Simulation summary

At the harmonic transition-state theory on RPBE//rev-vdW-DF2 level, the reaction HCOOH* → HCO* + OH* on Ru(10-15) precovered with 1.2 dmpd per nm² (1.69 nm² cell, dmpd: 2,4-dimethylpentadienyl) shows a log10 of the forward rate constant in s⁻¹ (200 °C) of 8.8, a log10 of the forward rate constant in s⁻¹ (300 °C) of 9.6, a log10 of the forward rate constant in s⁻¹ (400 °C) of 10.1 and a log10 of the backward rate constant in s⁻¹ (300 °C, per site at unit coverages) of 1.7.